DFT results

formula, case, theory, remark, result
"a 2-atom Co cluster on θ-TaN(0001), with a full layer of NH in the places of the next N", lowest heaped or upright form, PBEsol, an idealized termination, "closest Co···Co contact within the cluster 2.08 angstrom; minimum distance to surface N atoms 1.95 angstrom; Σq_Bader over the cluster atoms 0.35 e; total Hirshfeld spin moment of the cluster 4.4 Bohr magnetons; binding energy of the cluster to the surface, relative to the free cluster in the same frozen geometry (positive if bound) 3.24 eV"
Co_4/CH3–Si(111) (one CH3 on each top-layer Si atom), energetically preferred flat adsorption geometry, r2SCAN+rVV10, may include a change of the surface itself; an atom lies within the surface; the flat form isn't level, "closest Co···Co contact within the cluster 2.56 angstrom; minimum distance to surface H atoms 1.77 angstrom; total Hirshfeld spin moment of the cluster 2.9 Bohr magnetons; binding energy of the cluster to the surface, relative to the free cluster in the same frozen geometry (positive if bound) 7.39 eV"
supported Co_3 cluster on bare TiN(100), minimum-energy piled-up or vertical arrangement, r2SCAN+rVV10, -, "closest Co···Co contact within the cluster 2.24 angstrom; minimum distance to surface N atoms 1.81 angstrom; Σq_Bader over the cluster atoms -0.20 e; total Hirshfeld spin moment of the cluster 4.9 Bohr magnetons; binding energy of the cluster to the surface, relative to the free cluster in the same frozen geometry (positive if bound) 4.65 eV"
supported Co_4 cluster on bare NiAl(110), energetically preferred flat adsorption geometry, r2SCAN+rVV10, -, "closest Co···Co contact within the cluster 2.37 angstrom; minimum distance to surface Ni atoms 2.34 angstrom; Σq_Bader over the cluster atoms -1.33 e; total Hirshfeld spin moment of the cluster 8.2 Bohr magnetons; binding energy of the cluster to the surface, relative to the free cluster in the same frozen geometry (positive if bound) 8.57 eV"